compound	symmetry	case	method	result
tetragonal Cu3AuSr2As4	P-4m2, tetragonal	-	DFT (r2SCAN)	length of lattice vector a 4.375 angstrom; lattice parameter c 10.16 angstrom
P	-	2D sheet	DFT (r2SCAN)	length of lattice vector a 3.289 angstrom; unit-cell parameter b 4.635 angstrom; out-of-plane distance between the outermost atoms 2.084 angstrom
In2GaAlP4	P-4m2	-	DFT (r2SCAN)	length of lattice vector a 4.009 angstrom; lattice parameter c 11.39 angstrom
AlCoVTi	-	film, in (110) orientation,, about 8 Å thick	DFT-PBEsol	length of lattice vector a 4.217 angstrom; unit-cell parameter b 5.964 angstrom; mean NN distance 2.454 angstrom; out-of-plane distance between the outermost atoms 6.552 angstrom
rhombohedral AuPd3Sb8	R-3, rhombohedral	In(Sb) (next to 1 Au, 2 Pd and 1 Sb), 1 in 16	DFT (r2SCAN)	length of lattice vector a 9.288 angstrom; lattice parameter c 11.42 angstrom; average distance from the dopant site to its 4 nearest neighbors 2.784 angstrom; relative change in volume per atom 0.124 %
Ni9InSb2	P4/mmm	Ga substituting for In, 1 in 4	DFT (r2SCAN)	length of lattice vector a 3.680 angstrom; lattice parameter c 11.01 angstrom; average distance from the dopant site to its 12 nearest neighbors 2.550 angstrom; relative change in volume per atom -0.992 %
trigonal Ga3PAsSb	P3m1, trigonal	-	DFT (r2SCAN)	length of lattice vector a 4.070 angstrom; lattice parameter c 19.95 angstrom
Ba4SbBr5	C2/m	-	hybrid DFT (HSE06)	length of lattice vector a 19.89 angstrom; unit-cell parameter b 4.994 angstrom; lattice parameter c 8.551 angstrom; volumetric mass density 4.329 g/cm^3; mean NN distance 3.279 angstrom; conventional-cell β 104.8 °
orthorhombic W3V13	Amm2, orthorhombic	Nb(W) (next to 12 V and 2 W), 1 in 6	DFT (r2SCAN)	length of lattice vector a 6.062 angstrom; unit-cell parameter b 8.452 angstrom; lattice parameter c 8.638 angstrom; average distance from the dopant site to its 14 nearest neighbors 2.822 angstrom; relative change in volume per atom 0.454 %
hexagonal Sn2Zn3Pt2	P63/mmc, hexagonal	Al(Zn) (9-fold site), 1 in 18	DFT (r2SCAN)	length of lattice vector a 4.333 angstrom; lattice parameter c 15.63 angstrom; average distance from the dopant site to its 9 nearest neighbors 2.711 angstrom; relative change in volume per atom 0.048 %
tetragonal PdRh3	P4/mmm, tetragonal	-	DFT (r2SCAN)	length of lattice vector a 2.703 angstrom; lattice parameter c 7.672 angstrom
tetragonal AlFe5	P4/mmm, tetragonal	Zn(Al), 1 in 4	DFT-PBEsol	length of lattice vector a 2.821 angstrom; lattice parameter c 8.397 angstrom; average distance from the dopant site to its 14 nearest neighbors 2.636 angstrom; relative change in volume per atom 0.527 %